DFT results

the gas-phase DEA pathway of W(CO)₂(PH₃) with W(CO)(PH₃)⁻ as the ionic fragment and CO as the neutral fragment was studied in CCSD(T)//ωB97X-D3(BJ) (remark: not checked against measurements; some of this molecule's thresholds have a large triples correction), where its thermochemical threshold at 0 K equals 1.35 eV.

The reaction Si3H8(g) → SiH(SiH3)2* + H* (dissociative adsorption) at the two atoms of one dimer (bare Si and bare Si) on clean Si(001) 2×1 (surface cell area 2.36 nm²) was studied in r2SCAN+rVV10, where its TS distance between the two Si atoms that become bonded equals 2.87 Å, its d(H–Si) at the TS (bond formed) equals 1.60 Å, its d(Si–H) at the TS (bond cleaved) equals 1.74 Å and its lower bound on the imaginary mode frequency at the first-order saddle point equals 105 cm^-1.

Within transition-state theory on optB88-vdW//r2SCAN+rVV10, the reaction C6H15O3Si* + H2 → Si(nPr)(OMe)3 + H* at a full inhibitor layer of trimethoxy(propyl)silane (bound by Si(nPr)(OMe)3 → SiC6H15O3* + ½ H2; 1.9 per nm²) on bare Ru(0001) (1.57 nm² cell, gas at 10 Pa) (remark: r2SCAN+rVV10 missed its lab check on layers' densities and losses; a barrierless path may exist; a higher saddle may lie on the way; the reference surface relaxed to a lower form) is found to have a log kb (base 10, backward reaction, s⁻¹) at 250 °C of 8.1 and a log10 of the probability of reaction per gas-surface collision at 250 °C of -1.7.

the first-order saddle point on the gas-phase protolysis pathway from TiCl₄ + H₂O₂ to Ti(OOH)Cl₃ + HCl (S = 0 pathway) was studied in ωB97X-D3(BJ), where its bond-breaking Ti···Cl distance equals 2.60 Å, its breaking-bond Ti-Cl MBO equals 0.55, its bond-breaking H···O distance equals 1.31 Å, its breaking-bond H-O MBO equals 0.33, its Ti-O distance (forming bond) equals 2.03 Å and its MBO(Ti···O) for the bond being formed equals 0.93.

Within r2SCAN-D4//PBE0-D3(BJ), the gas-phase reaction TaMe4 → TaMe3 + Me (remark: a ground state's spin is unsure) is found to have a bond-breaking enthalpy at 298 K of 284.3 kJ mol⁻¹.

Within optB88-vdW//rev-vdW-DF2, COH adsorbed on the Ni/Si termination of NiSi(111) (remark: the same calculation in rev-vdW-DF2 missed its lab check) is found to have a formation energy (gas-phase references: CH₄, H₂O, H₂) of 2.03 eV.

A Feᵢ center in β-Si₃N₄ (P6₃/m) (charge 0, spin 1, about S6 symmetry, nucleus: Si with 4 N at 1.73 to 1.74 Å, 4.53 Å from the atom with the most spin, mean of 6 alike) was studied in HSE06 hybrid DFT (remark: the isotropic part lacks core polarization), where its eigenvalue of A(²⁹Si) closest to zero equals 0.31 MHz, its ²⁹Si principal hyperfine coupling constant (intermediate in magnitude) equals 0.81 MHz and its silicon-29 hyperfine interaction along the principal axis of strongest coupling equals 1.22 MHz.

nitrogen incorporated in place of oxygen in an amorphous In-Zn-O network (In-to-Zn ratio of 2 to 1) (at an O site with original In–O bond lengths of 2.05, 2.11 and 2.13 Å) was studied in HSE06 hybrid DFT (remark: a learned potential made the glass; not checked against measurements, and a related check on crystals missed; a single hole may be bound too weakly; one site in one model), where its effective U of the defect equals 0.32 eV.

BuPO3H2 adsorbed on dried amorphous SiO2, with strained, exposed Si and 1.4 free OH per nm² (molecular adsorbate, areal density 0.69 nm⁻²) was studied in r2SCAN+rVV10 (remark: this method missed its lab check; one small patch, and a learned potential made the glass; the surface is metastable, as it has a lower form; at best metastable, as a reacted form is lower in r2SCAN+rVV10), where its adsorption energy E_ads (negative = exothermic) equals -2.48 eV.

Within HSE06 hybrid DFT, an Al_Ga center in InGaZnO₄ (P2/m) (ordered cations, ground-state configuration in each charge state) (remark: not checked against measurements) is found to have a V_rel (q = 0) of -3.6 Å³, a slope of the defect formation energy versus biaxial strain in the (001) plane (tensile positive) for charge state 0 of 20 meV/% and a dE_f/dε (uniaxial stress ∥ [100], tensile ε > 0, q = 0) of 5 meV/%.

Within ωB97X-D3(BJ), gaseous POI2⁺ (singlet, cation of: diiodooxophosphorus) is found to have an interatomic distance d(P-O) of 1.445 Å, a distance from central P to ligand I of 2.287 Å, an I–P–I valence angle of 116 degrees and an iodine–phosphorus–oxygen angle of 122 degrees.

Within transition-state theory on r2SCAN+rVV10, MoO2Cl2 adsorbed on a full inhibitor layer of pyridine (bound by pyridine → pyridine*; 0.9 per nm²) on amorphous Al2O3 with 7.2 OH per nm² (1.11 nm² cell, gas at 10 Pa) (remark: not checked against measurements; one patch of a glass that a learned potential made; the slab has a lower form; with estimated vibrations) is found to have a log10(θ) at adsorption-desorption equilibrium for the intact molecule, 400 °C, reactions ignored of -1.0.

Within GGA-PBEsol, O-deficient, Mn-doped monoclinic Hf₀.₅Zr₀.₅O₂ (P21/c), 3.12% of cation sites holding Mn and 1.56% of O sites empty for charge neutrality (zero stress, one Zr₁₆Hf₁₅MnO₆₃ special quasirandom structure (SQS)) (remark: not checked against measurements) is found to have an energy difference from the polar Pca2_1 phase, E − E(Pca2_1) of -53.8 meV per formula unit.

Within r2SCAN meta-GGA, polar orthorhombic (Pca21) ZrO2 with Mg on 6.25% of the cation sites and compensating vacancies on 3.12% of the O sites ((001) film at 0% biaxial strain, one quasi-random Zr30Mg2O62 cell) (remark: not checked against measurements) is found to have an average ion-clamped dielectric constant ε∞ of 4.87.

Within PBEsol + a wind-force scattering model, the exchange of a solute Si atom with a neighboring Mo vacancy in Mo (Im3̄m) (hop length 2.73 Å, hop vector (0.5, 0.5, 0.5) in units of the lattice vectors a, b, c) (remark: the same calculation in r2SCAN missed its lab check; its sign is often wrong in transition metals) is found to have an electromigration wind-force coefficient K, Z*_wind × ρ, with j parallel to the jump vector (negative = force in the direction of electron flow) of 68 uOhm cm.

one manganese atom on an unsupported 1T-HfS₂ monolayer with two sulfur vacancies, one on each side, at the closest possible distance (activated state for permeation through the membrane) was studied in r2SCAN+rVV10, where its distance from the sheet's mid-plane equals 0.59 Å, its atoms-in-molecules (AIM) charge on Mn equals 0.08 e, its closest Mn–S distance equals 2.60 Å, its closest Mn–Hf distance equals 2.65 Å and its distortion energy of the sheet equals 0.44 eV.

Within DD-PBE0 on HSE06 geometries, V_O-C_O in monoclinic Ga₂O₃ (charge +1, spin 1/2, on the O site with 3 Ga at a mean 1.91 Å and the O site with 4 Ga at a mean 2.01 Å, about Cs symmetry, nucleus: Ga with 4 O at 1.82 to 1.86 Å, 4.47 Å from the atom with the most spin, mean of 2 alike) (remark: this charge is never the stable one) is found to have a ⁶⁹Ga quadrupole coupling constant of 16.4 MHz and a Voronoi atomic spin population ρ of 0.003 electrons.

Pt substituting for one Al atom at a depth of 5.3 Å in Al-terminated Al₃Ta(110) was studied in rev-vdW-DF2, where its h_Pt above the clean-surface top atomic plane equals -5.37 Å, its deviation of the platinum atom from the regular lattice position equals 0.03 Å, its d_min(Pt–Al) equals 2.64 Å, its d_min(Pt–Ta) equals 2.92 Å, its QTAIM charge of Pt equals -2.69 e and its maximum host-atom displacement Δr_max equals 0.12 Å.

Within r2SCAN + transition-state theory with r2SCAN vibrations, Pt₂Al₃ (P3̄m1) (ideal stoichiometry) (remark: this method missed its lab check on diffusion in compounds; a lower path may exist) is found to have an Ea of the formula-unit net-transport diffusivity (not tracer) at 300 °C, ∥ c of 4.72 eV, a lg(D∥c/(cm²/s)) for net, non-tracer transport of complete formula units, T = 100 °C of -62.8, a lg(D∥c/(cm²/s)) for net, non-tracer transport of complete formula units, T = 300 °C of -40.6, a lg(D∥c/(cm²/s)) for net, non-tracer transport of complete formula units, T = 400 °C of -34.4, a pre-exponential term of the formula-unit diffusion coefficient for net transport in the c direction (not a tracer diffusivity) of 8 cm²/s and a ΔV* of the net-transport diffusivity of whole formula units (not tracer), along c of 0.92 atomic volumes.

Pt3Si (Pnma) (r2SCAN structure, axes c < a < b) was studied in PBEsol + Boltzmann transport with a constant relaxation time (remark: the same calculation in r2SCAN missed its lab check on Hall coefficients for a constant mean free path; a component's sign depends on the scattering that is assumed), where its ordinary Hall coefficient for B ∥ a and ωcτ ≪ 1 at 295 K (RH < 0 for electrons) equals 9.40 ×10⁻¹⁰ m³/C, its ordinary Hall coefficient for B ∥ b and ωcτ ≪ 1 at 295 K (RH < 0 for electrons) equals 2.58 ×10⁻¹⁰ m³/C, its normal Hall coefficient at 295 K in a weak magnetic field parallel to c (negative for n-type conduction) equals 11.0 ×10⁻¹⁰ m³/C and its direction-averaged initial slope dρ_H/dB of the ordinary Hall resistivity at 295 K (negative if electron-like) equals 7.66 ×10⁻¹⁰ m³/C.

An O atom (bonded to 3 In and 1 Zn; 2.53 Å from the defect) at an O vacancy holding two H (charge 0; as two H on metals; the missing O was bonded to 3 In and 1 Zn; nearest metals In at 2.0 Å, In at 2.5 Å, Zn at 2.5 Å, In at 2.7 Å and In at 2.8 Å) in amorphous In-Ga-Zn oxide (In:Ga:Zn = 5:1:3) was studied in r2SCAN meta-GGA (remark: such values missed their lab check; a learned potential made the glass; includes a lasting rearrangement of the glass), where its ¹⁷O C_Q equals 2.82 MHz and its EFG asymmetry parameter η equals 0.59.

An H atom (of a hydroxyl; nearest O at 0.970 and 2.19 Å; its O has Zn at 2.04 Å (which has 5 O), Zn at 2.10 Å (4 O), In at 2.32 Å (6 O)) at interstitial H (charge +1; as a hydroxyl; nearest metals Zn at 2.4 Å, Zn at 2.4 Å, Zn at 2.4 Å, In at 2.5 Å and In at 2.7 Å) in amorphous In-Zn oxide (In:Zn = 1:3) was studied in r2SCAN meta-GGA (remark: such values missed their lab check, which had only other elements; a learned potential made the glass), where its ²H C_Q equals 0.283 MHz and its EFG asymmetry parameter η equals 0.04.

an MFM capacitor of tetragonal (P4mm) PbTiO₃ (001) with its TiN(001) top and bottom electrodes shorted (17 cation planes thick, ending in TiO2, rock-salt TiN strained to fit the film, abrupt single-domain model) was studied in r2SCAN+rVV10 (remark: not checked against measurements; the electrode is strained by up to 8.1%; carriers spilled into the film in r2SCAN+rVV10, so barriers and fields reflect a pinned band edge, not the interface), where its normal component of the zero-field polarisation for the structure at the film's mid-thickness equals 79.6 μC cm⁻².

a free-standing (111) film of 5 cation layers cut from polar orthorhombic (Pca21) Hf0.5Zr0.5O2 (polar axis c, Hf and Zr in alternate planes, in-plane lattice relaxed, with areas as cut, with 1 × (OH⁻ added on the positive face and H⁺ added on the negative face) per 45 Å² cell) was studied in r2SCAN+rVV10 (remark: not checked against measurements), where its relative change in interlayer spacing from the bulk value for cation layers 1 and 2 (layer 1 at the positive face of the polarisation) equals 1.6 %, its relative change in interlayer spacing from the bulk value for cation layers 2 and 3 (layer 1 at the positive face of the polarisation) equals 1.0 %, its relative change in interlayer spacing from the bulk value for cation layers 3 and 4 (layer 1 at the positive face of the polarisation) equals 1.4 % and its relative change in interlayer spacing from the bulk value for cation layers 4 and 5 (layer 1 at the positive face of the polarisation) equals 1.0 %.

Within ωB97M-V//r2SCAN+rVV10, AsH₃ on fluorinated m-HfO₂(1̄11), surface F density 18.3 × 10¹⁴ cm⁻² (molecular adsorbate, areal density 0.76 nm⁻²) (remark: not checked against measurements; the surface is metastable, as it has a lower form; a bond of the surface opens) is found to have an adsorption energy E_ads (negative = exothermic) of -0.54 eV.

the unimolecular decomposition of WO₂F(g) to WOF(g) and O(g) was studied in r2SCAN-D4//ωB97X-D3(BJ) (remark: not checked against measurements), where its bond dissociation energy at 0 K equals 7.36 eV.

Within r2SCAN meta-GGA, Mo_i in a-SiOCN:H (11% H) (Fermi energy at midgap) (remark: not checked against measurements; the glass is a bond-switching model; no lower charge was tried) is found to have a charge state with the lowest formation energy of 0.00 e.

Within CCSD(T)//PBE0-D3(BJ), the gas-phase reaction Ru(C6H6)(chd) → Ru(C6H6) + chd (chd: 1,3-cyclohexadiene) (remark: not checked against measurements) is found to have a reaction enthalpy at 298 K of 373.7 kJ mol⁻¹.

Within DD-r2SCAN, a Mn_B center in c-BN (lowest-energy configuration for each charge state) (remark: the spin is unsure; not checked against measurements) is found to have a defect relaxation volume in charge state +1 at EF = E_VBM of 8.3 Å³, a defect relaxation volume in charge state +1 at EF = E_CBM of 8.9 Å³, a min. slope of formation energy vs. (001) biaxial tensile strain across orientational variants of the defect, q = +1, EF = VBM of -350 meV/%, a biaxial strain coefficient of the defect formation energy ((001) plane, tensile positive), highest value over all orientations, charge state +1, Fermi energy at the valence-band edge of -301 meV/%, a strain derivative of the defect formation energy for uniaxial stress along [110] (tensile strain positive), charge state +1, EF at the VBM, minimum over defect orientations of -177 meV/% and a maximum strain derivative of the defect formation energy over orientations, uniaxial tension along [110], charge state +1, Fermi level at the VBM of -152 meV/%.

Within ωB97M-V//ωB97X-D3(BJ), the dissociative (e,2e) reaction of gas-phase InOBr leading to neutral InBr and the O⁺ ion (remark: not checked against measurements) is found to have a thermochemical threshold at 0 K of 15.91 eV.

H on O's site in a stack of orthorhombic Hf0.5Zr0.5O2 between W(001) electrodes with 6.0 more O per nm² (1.2 Å from the terminating plane of the electrode at interface 1, local bonding 1 W + 2 Zr, density per area 7.5×10¹³ cm⁻²) was studied in GGA-PBEsol (remark: one site in one model; the defect moves or rebonds away from this site; includes another atom's leaving its site; includes a wider rearrangement of the stack; only its sign was checked against measurements), where its shift in electron barrier height (positive if the EWF increases) equals -0.05 eV.

the reaction NbH(Cp)* → Nb(Cp)* + H* on Si-terminated NbSi2(10-12) was studied in r2SCAN+rVV10//rev-vdW-DF2 (remark: the same calculation in rev-vdW-DF2 missed its lab check), where its Ea from the adsorbed reactant equals 0.59 eV.